When BaRhO6I(11-20) [P312] (10.5-Å-thick slab) is calculated with r²SCAN, the surface energy is 1.00 J/m^2.
We ran r²SCAN on TaIrZn2(110) [F-43m] (13.1-Å-thick slab) (remark: doubtful: the cells may differ in a second way, such as a distortion that only some of them made, so their differences needn't come from the stated change) and found that its surface energy is 2.02 J/m^2.
We ran HSE on the (10-10) surface of C14 TiZn2 [P63/mmc] (13.0 Å film) (remark: doubtful: it includes the strain energy of another functional's geometry) and found that its surface energy is 1.63 J/m^2.
When Au3In4Sb2(010) [Immm] (9.4-Å-thick slab) is calculated with GGA-PBEsol, the surface energy is 0.54 J/m^2.
We ran HSE on MgCdSTe(11-20) [R3m] (8.6-Å-thick slab) and found that its surface energy is 0.27 J/m^2.
When TiV3(001) [Cmcm] (4.2-Å-thick slab) is calculated with PET-OMat-S (machine-learned potential), the surface energy is 1.97 J/m^2.
We ran r²SCAN on Ti2NbIn(110) [P4/mmm] (4.7-Å-thick slab) and found that its surface energy is 1.81 J/m^2.
We ran HSE on Ca2PdAu(010) [P2_1/m] (8.9-Å-thick slab) (remark: doubtful: it includes the strain energy of another functional's geometry) and found that its surface energy is 0.79 J/m^2.
When Ag2CuInSe4(100) [I-42m] (10.7-Å-thick slab) is calculated with r²SCAN, the surface energy is 0.31 J/m^2.
When Tl4InBr5(100) [I4/m] (15.5-Å-thick slab) is calculated with DFT-LDA (remark: doubtful: it includes the strain energy of another functional's geometry), the surface energy is 0.16 J/m^2.
When PbSnS2(010) [C2/m] (4.1-Å-thick slab) is calculated with DFT-LDA (remark: doubtful: it includes the strain energy of another functional's geometry), the surface energy is 0.32 J/m^2.
When Zr2Co2Sn(100) [Cmmm] (7.7-Å-thick slab) is calculated with GGA-PBEsol, the surface energy is 1.93 J/m^2.
When the (110) surface of YRhPdZn [F-43m] (11.4 Å film) is calculated with r²SCAN+D3(BJ)-ATM, the surface energy is 1.37 J/m^2.
When AlB2(10-11) [P6/mmm] (6.1-Å-thick slab) is calculated with optB88-vdW (remark: doubtful: it includes the strain energy of another functional's geometry), the surface energy is 1.83 J/m^2.
We ran HSE12 on Zr4CuAs(101) [P4/mcc] (6.2-Å-thick slab) (remark: doubtful: it includes the strain energy of another functional's geometry) and found that its surface energy is 1.78 J/m^2.
When Ti8In(100) [I4/mmm] (13.3-Å-thick slab) is calculated with GGA-PBEsol, the surface energy is 2.30 J/m^2.
We ran GGA-PBEsol on Ti6RuFe(100) [I4/mmm] (6.3-Å-thick slab) and found that its surface energy is 2.12 J/m^2.
When the (001) surface of NiCu2Sn4 [C2/m] (10.3 Å film) is calculated with HSE12 (remark: doubtful: it includes the strain energy of another functional's geometry), the surface energy is 0.73 J/m^2.
We ran TM on the (010) surface of CaHOAt [C2/m] (8.3 Å film) (remark: doubtful: it includes the strain energy of another functional's geometry) and found that its surface energy is 0.38 J/m^2.
We ran TM on Mg5Cu(10-10) [P-62m] (13.8-Å-thick slab) (remark: doubtful: it includes the strain energy of another functional's geometry) and found that its surface energy is 1.04 J/m^2.
We ran r²SCAN+SOC on the (100) surface of CaPtCuGa2 [I-4m2] (8.2 Å film) (remark: doubtful: it includes the strain energy of another functional's geometry) and found that its surface energy is 1.01 J/m^2.
When the (10-10) surface of NiAs-type BaO [P63/mmc] (13.0 Å film) is calculated with HSE, the surface energy is 0.62 J/m^2.
When the (100) surface of BaYNO [Pca21] (10.7 Å film) is calculated with HISS (remark: doubtful: it includes the strain energy of another functional's geometry), the surface energy is 0.89 J/m^2.
When Ni3InAl2(101) [P4/mmm] (11.1-Å-thick slab) is calculated with HSE (remark: doubtful: it includes the strain energy of another functional's geometry), the surface energy is 1.89 J/m^2.